First-principles data

crystal, case, method, remark, result
amorphous InGaZnO₄ with an OH coverage of 6.9 nm⁻², "etch step *Zn + *OH + HF(g) → *Zn-F + H2O(g) (HF turning OH into H2O, with its F going to Zn), 1.16 nm² cell", r²SCAN+rVV10, "one patch of a glass that a learned potential made; the surface is metastable, as it has a lower form", new zinc–fluorine bond length in the product 1.94 Å
"hydroxylated wurtzite ZnO(10-10), with 3.0 terminal OH, 3.0 bridging OH and 3.0 H2O per nm²", "etch step *Zn + *OH + HF(g) + HF(g) → *Zn-F + HF(g) + H2O(g) (HF turning OH into H2O, with a second HF as the proton's relay), 1.34 nm² cell", r²SCAN+rVV10, -, interatomic distance between the newly bonded Zn and F atoms in the product 1.92 Å